DFT results

According to HSE06 ΔSCF on r2SCAN+rVV10 geometries, a surface Zn atom (bonded to H and 3 O; 1.4 Å below the adsorbate-free surface's top heavy atom) beside reacted SiH3(NiPr2) (split into C6H16NSi (on Ga and O) and H (on Zn)) on bare amorphous InGaZnO4 (coverage 0.86 per nm²) (remark: its lab check passed, but had no case like this; one small patch, and a learned potential made the glass; other products may be lower) has a binding energy offset of the zinc 2p3/2 photoemission peak from the substrate's own peak of -0.32 eV.